Computed values

[PW6B95-D3(BJ)//ωB97X-D3(BJ)] homogeneous gas reaction AlH(CH3)2 + NH2 → AlH(CH2)(CH3) + NH3 (abstraction route) (remark: the same calculation in ωB97M-V missed its lab check on activation energies; the saddle lies below the separated products): activation enthalpy ΔH‡ at 298 K for the doublet pathway from isolated reactants = -37.7 kJ/mol
[ωB97M-V//PBE0-D3(BJ)] gas-phase reaction GaCl(OiPr)2 → Ga(OiPr)2 + Cl (remark: not checked against measurements): bond-breaking enthalpy at 298 K = 423.4 kJ/mol, ΔG_rxn at 298 K and 1 bar = 385 kJ/mol, ΔG_rxn at 500 K and 1 bar = 358 kJ/mol, ΔG_rxn at 700 K and 1 bar = 331 kJ/mol
[r2SCAN] alpha-quartz SiO2 (space group P3_221), Ir interstitial, overall spin moment 0 μB when the defect charge is +3, 1 μB when it is +2, metastable arrangement when it is +2 (remark: an unsure charge correction; one charge would lose its carrier to a band): total mass-weighted distortion ΔQ (+3/+2) = 7.24 amu^½ Å, largest single-atom relaxation between charge states +3 and +2 = 0.38 Å
[transition-state theory with Eckart tunneling on PW6B95-D3(BJ)//ωB97X-D3(BJ)] the gas-phase ligand exchange WCl6 + Si2H6 → WHCl5 + SiH3SiH2Cl (remark: not checked against measurements; part of the path wasn't followed, so the barrier may be higher): log10 of the high-pressure-limit rate constant (cm³ molecule⁻¹ s⁻¹) at 100 °C = -25.2, log10 of the high-pressure-limit rate constant (cm³ molecule⁻¹ s⁻¹) at 200 °C = -22.8, log10 of the high-pressure-limit rate constant (cm³ molecule⁻¹ s⁻¹) at 300 °C = -21.2, log10 of the high-pressure-limit rate constant (cm³ molecule⁻¹ s⁻¹) at 400 °C = -20.0